We ran DFT-r2SCAN on Ba2GaAl3 in No. 25 and found that its nearest-neighbour Ga–Al distance is 2.58 Å, its shortest Al–Al distance is 2.64 Å, its nearest-neighbour Ba–Al distance is 3.64 Å and its nearest-neighbour Ba–Ga distance is 3.66 Å. When WMo2 in No. 63 is calculated with DFT-r2SCAN, the unscreened free-carrier plasma energy ħω_p is 7.91 eV, the minimum Drude plasma frequency over polarization directions is 7.85 eV, the lowest plasmon frequency is 10.93 eV, the percentage of solar radiation absorbed by an opaque slab is 35 %, the T_lum (film thickness 10 nm) is 15 % and the spectral width of the indefinite-permittivity range is 0.00 eV. We ran DFT-HSE06 on KZnGaBr4 in No. 11 and found that its computed electronic band gap is 4.3 eV. We ran r2SCAN+rVV10 on K2PdVSe4 in No. 70 and found that its per-atom electron population of the occupied K(3p) states is 6.0, its occupied K 3p band center relative to the Fermi level is -14.06 eV, its per-atom electron population of the occupied Pd(4d) states is 9.1, its occupied Pd 4d band center relative to the Fermi level is -2.77 eV, its per-atom electron population of the occupied V(3d) states is 3.8 and its occupied V 3d band center relative to the Fermi level is -2.34 eV. When MgCdNp2O8 in Cmmm is calculated with r2SCAN+U, the hull distance is 8 meV per atom and the volumetric mass density is 7.76 g/cm3. We ran DFT-r2SCAN on Ta6Al7 in No. 166 and found that its Ta 5d partial density of states at the Fermi level per eV per Ta atom is 1.05 and its Al 3p partial density of states at the Fermi level per eV per Al atom is 0.16. When BaPt(PO4)2 in No. 12 is calculated with r2SCAN shifted to the HSE06 gap, the long-wavelength limit of the optical refractive index n∞ is 1.85, the high-frequency relative permittivity is 3.43, the n(589 nm) is 1.89, the birefringence Δn at long wavelengths is 0.072, the birefringence at 589 nm is 0.081 and the Abbe number is 29. When Mg6ZnIn5 in No. 10 is calculated with DFT-r2SCAN, the bulk modulus B0 is 49 GPa.